Simulation summary

Compound & Symmetry & System & Method & Remark & Result \\
\hline
clean Si$_{0.5}$Ge$_{0.5}$(100)-p(2×2) surface with buckled dimers & - & one impact of a neutral 25 eV Ar atom, projectile launched perpendicular to the surface, aimed to miss germanium 4.4 Å deep by 0.68 Å and silicon 5.8 Å deep by 1.25 Å, 0 K substrate, depths taken from the highest host atom, negative above it & r2SCAN molecular dynamics & one trajectory, not a mean & lattice kinetic energy of the slab at time 1.2 fs 0.00 eV; lattice kinetic energy of the slab at time 7.1 fs 0.00 eV; lattice kinetic energy of the slab at time 13 fs 0.00 eV; lattice kinetic energy of the slab at time 19 fs 0.01 eV; lattice kinetic energy of the slab at time 25.1 fs 0.08 eV; lattice kinetic energy of the slab at time 31.5 fs 0.32 eV \\
clean (0001) surface of ruthenium & - & reaction [C5H6O2]H* + Hf(OtBu)4 → [C5H6O2]Hf(OtBu)3* + tBuOH (Hf(OtBu)4 = tetrakis(tert-butoxo)hafnium) at a full inhibitor layer of acetylacetone (enol) (bound by Hacac → C5H7O2* + ½ H2; 2.5 per nm²), less one molecule per cell,, slab cell with a surface area of 1.57 nm² & rev-vdW-DF2//r2SCAN+rVV10 & not checked against measurements; the separated products may be too high & ΔE$_{rxn}$ (separated reactants → separated products) -0.78 eV \\
Ru interstitial in a-Zr$_2$Al$_2$O$_7$ & - & charge: 0, configurational average over supercells & r2SCAN+rVV10 on r2SCAN geometries & not checked against measurements; a learned potential made the glass & E$_m$ (10 Å, from lowest-energy site) 2.71 eV \\
a-InGaZnO$_4$ cooled at a rate of 3 × 10¹² K/s & - & O atom (bonded to 2 In and 1 Ga; 2.02 Å from the defect) at interstitial H (charge +1; as a hydroxyl; nearest metals Zn at 2.6 Å, Ga at 2.6 Å, Zn at 2.7 Å, In at 2.8 Å and In at 3.2 Å) & DFT (r2SCAN) & not checked against measurements; a learned potential made the glass; includes a lasting rearrangement of the glass; without the cell's charged background, about 0.2 eV higher per unit of positive charge; with the core hole its sign may differ & initial-state oxygen 1s core-electron binding energy minus its mean value in the film without defects -0.08 eV; defect-induced initial-state shift in the O 1s binding energy of the same atom 0.10 eV \\
AuCu3-type LaPd$_3$ & - & - & PBEsol + Boltzmann transport with electron-phonon scattering & the same calculation in r2SCAN missed its lab check on Hall coefficients for a constant mean free path & low-field ordinary Hall constant at 295 K (positive if hole-like) 1.18 ×10⁻¹⁰ m³/C; Hall mobility limited by electron-phonon scattering at T = 295 K 16 cm2/V·s \\
rutile TiO2 & - & (110) film clamped to the lattice of RuO2, space group Cmm2, the ideal rutile cell's axes a ≤ b & DFT (LDA) & the same calculation in r2SCAN+rVV10 missed its lab check; the cell is polar, so this may be a frozen ferroelectric's response; r2SCAN+rVV10 missed a lab check of how strain shifts anatase's soft mode; undoped rutile TiO2 comes out much too soft & soft-mode wavenumber along a 139 cm^-1; frequency of the soft mode polarized along b 139 cm^-1; soft phonon frequency for polarization along c 150 cm^-1; Δε$_{soft}$/ε$_{ion}$ along a 0.60; ratio of the soft-mode dielectric strength to the ionic permittivity along b 0.60; soft-mode fraction of the ionic dielectric constant along c 0.20 \\
α-quartz SiO2(0001) with 9.7 F per nm² & - & recoil ejection of F from the surface, 1.44 nm² slab at 0 K, outermost F with 1 bond to substrate Si, launched at 8.681 eV along the outward normal, single run & r2SCAN molecular dynamics & - & force pulling the F atom back toward the surface at 5.97 fs 5.00 eV/Å; force pulling the F atom back toward the surface at 13.07 fs 4.26 eV/Å; force pulling the F atom back toward the surface at 22.09 fs 2.68 eV/Å; force pulling the F atom back toward the surface at 33.62 fs 1.27 eV/Å; force pulling the F atom back toward the surface at 47.55 fs 0.61 eV/Å; force pulling the F atom back toward the surface at 63.38 fs 0.33 eV/Å \\
Si$_3$N$_4$ & - & PKA on the Si sublattice, β-Si$_3$N$_4$ phase, one run, 74 eV primary knock-on atom with 4 bonds to N, 182 atoms, T = 0 K, initial velocity tilted ~3° from [$\bar{1}$010] and at 55° to one of its bond vectors, aimed 0.9 Å off the N atom 3.2 Å ahead & r2SCAN molecular dynamics & - & potential energy relative to the perfect crystal at 413.92 fs 26.82 eV \\
PtAl & P2$_1$3 & Al self-interstitial & RPBE & the same calculation in r2SCAN missed its lab check on diffusion in compounds; its lowest form is Al on Pt's site plus Pt interstitial & activation energy for migration 0.53 eV; activation enthalpy of diffusion, ΔH$_f$ + ΔH$_m$, at stoichiometry and 300 °C 4.72 eV; migration barrier relative to the lowest metastable state along the path 0.02 eV \\
loss of one Br atom from adsorbed MoBr$_2$ to the Mo(110) surface, leaving MoBr* and Br* & - & - & harmonic transition-state theory on RPBE//rev-vdW-DF2 & the barrier may be too low, as DFT didn't follow the whole path & log10 of the forward rate constant in s⁻¹ at 200 °C 7.9; log10 of the forward rate constant in s⁻¹ at 300 °C 8.7; log10 of the forward rate constant in s⁻¹ at 400 °C 9.3; log10 of the reverse rate constant in s⁻¹ at 300 °C, per site at unit coverages 8.6 \\
a regular O atom near the interface of amorphous Al2O3 on amorphous InGaZnO4 & - & 3.9 Å into the amorphous InGaZnO4 from interface 2, total charge +1, reaction: O-H → H on another O, sought towards the channel's middle & HISS & one path at one site in one model; may include a change elsewhere in the stack; the reactants have a lower arrangement; not checked against measurements & forward activation energy 0.25 eV \\
H$_{12}$Si$_{108}$ model of a-Si:H with 10% H & - & one HF molecule, most stable location in one simulation box, center-to-nearest-atom distance in undisturbed glass: 2.43 Å, shortest H···H contact: 1.60 Å & r2SCAN on r2SCAN+rVV10 geometries & not checked against measurements; a learned potential made the glass; for the intact gas, which may also react with the glass & gas insertion energy E$_{ins}$ (w.r.t. the free gas, negative for binding) -0.27 eV \\
metathesis reaction WF$_6$ + Si$_2$H$_6$ → WHF$_5$ + SiH$_3$SiH$_2$F in the gas phase & - & - & transition-state theory with Eckart tunneling on PBE0-D3(BJ)//ωB97X-D3(BJ) & not checked against measurements & log₁₀ of the second-order rate constant (cm³ molecule⁻¹ s⁻¹) in the infinite-pressure limit at 100 °C -29.5; log₁₀ of the second-order rate constant (cm³ molecule⁻¹ s⁻¹) in the infinite-pressure limit at 200 °C -26.2; log₁₀ of the second-order rate constant (cm³ molecule⁻¹ s⁻¹) in the infinite-pressure limit at 300 °C -24.0; log₁₀ of the second-order rate constant (cm³ molecule⁻¹ s⁻¹) in the infinite-pressure limit at 400 °C -22.5 \\
unsupported MgO(110) film (NaCl structure, Fm-3m, 10 cation layers) & - & (2×2) surface cell of 50 Å², 7 H$_2$O adsorbed per side & PBEsol on r2SCAN+rVV10 geometries & the same calculation in r2SCAN+rVV10 missed its lab check & surface energy σ (mean of both faces, relative to the crystal and free H2O at 0 K) -1.11 J/m²; integral adsorption energy per H$_2$O, starting from the uncovered film (negative for exothermic uptake) -1.538 eV \\
gaseous In(hmds) & - & name: (bis(trimethylsilyl)amido)indium & ωB97X-D3(BJ) & - & vibrational zero-point energy 6.241 eV \\
Si dangling bond back-bonded to two Si atoms and one O atom near the interface of a Si(001)/SiO$_2$/Al-doped HfO$_2$ stack & - & 0.5 Å deep in Si, interface 4, bottom Si(001)/SiO$_2$ interface & hybrid DFT (HSE06) & one site in one model & spin-only total magnetic moment of the supercell, charge state 0 1 μ_B; closest-neighbor bond length of the Si atom, to O, charge state 0 1.649 Å; IAO charge of the Si atom, charge state 0 0.53 e; maximum Hirshfeld spin moment on a single atom (Si), charge state 0 0.59 μ_B \\
HN(CH3)2 adsorbed on Al/Ni-terminated NiAl(110) & - & - & detailed balance with unit sticking on rev-vdW-DF2 & this method missed its lab check on binding energies & desorption rate constant at 200 °C, log10(k/s⁻¹) 6.1; desorption rate constant at 300 °C, log10(k/s⁻¹) 7.9; desorption rate constant at 400 °C, log10(k/s⁻¹) 9.2 \\
Si(100)-(2×1), with one H on each dimer atom, then modified (H replaced by F: 3.4 per nm²) & - & recoil ejection of F from the surface, kick along the outward normal to the F atom, which has 1 F-Si bond to the surface and is outermost, 1.18 nm² cell at 0 K, one trajectory after a recoil of 6.824 eV & r2SCAN molecular dynamics & - & force pulling the F atom back toward the surface at 6.76 fs 3.92 eV/Å; force pulling the F atom back toward the surface at 14.86 fs 3.01 eV/Å; force pulling the F atom back toward the surface at 23.86 fs 2.24 eV/Å; force pulling the F atom back toward the surface at 35.86 fs 1.18 eV/Å; force pulling the F atom back toward the surface at 50.86 fs 0.55 eV/Å; force pulling the F atom back toward the surface at 67.36 fs 0.29 eV/Å \\
gaseous Cd(OMe)2 & - & - & PBE0-D3(BJ) & - & r(Cd-O) between the central atom and the ligand 1.958 Å; IAO atomic charge at the Cd centre 1.36 e; atoms-in-molecules (AIM) charge of the central Cd atom 1.18 e \\
Ca and Hf co-doped wurtzite GaN (25% and 25% of cation sites, respectively) & - & stress-free, one Ga$_{24}$Ca$_{12}$Hf$_{12}$N$_{48}$ SQS, most favourable unconstrained ferroelectric reversal path identified in a cell of 48 f.u. & DFT-PBEsol & not checked against measurements & ferroelectric switching energy barrier 41.0 meV per formula unit \\
O on N's site in a stack of amorphous HfO2 and amorphous SiO2 between TiN(001) electrodes with 1.7 more O per nm² & - & in the electrode's outer plane at interface 1 (with the amorphous HfO2), at a site bonded to 5 Ti, 8.6×10¹³ per cm² & LAK & one site in one model; only its sign was checked against measurements & electron injection barrier shift (positive = EWF increase) -0.04 eV \\
α-In$_2$Se$_3$ bilayer with outward-facing fourfold-coordinated sides along the AbBcA BaCcB → AbBcA CbAaC sliding path & - & site letters run upward through the stack, cations lowercase and anions uppercase & optB86b-vdW & not checked against measurements; a layer's own planes slip at some shifts, so it may keep its form only by symmetry & unit-cell parameter frozen at the single-layer value 4.047 Å; electrostatic potential step change (top − bottom, in vacuum) -61.1 mV; switchable 2D polarization (half the absolute change in out-of-plane dipole moment per unit area) 0.270 pC/m \\
α-Al$_2$O$_3$ & R$\bar{3}$c & H interstitial next to Si at the Al position, charge +1, spin 1/2, about C1 symmetry, nucleus: Al with 6 O at 1.87 to 2.00 Å and 1 H at 1.91 Å, 1.91 Å from the atom with the most spin & DD-PBE0 on HSE06 geometries & this charge is never the stable one & e²qQ/h of ²⁷Al -1.32 MHz; net spin within the atom's Voronoi cell 0.005 electrons \\
an SnS-type monolayer of SnS & - & in a form with no polar shift, on the polar form's lattice & HSE06 on r2SCAN+rVV10 geometries & not checked against measurements & total-energy difference E − E(polar) 116.41 meV per 4-atom cell \\